DFT results

NaMg7C12 (space group P1, #1) (pair arrangement: intermediate) was studied in DFT-r2SCAN, where its shortest Na–Na distance equals 3.694 Å.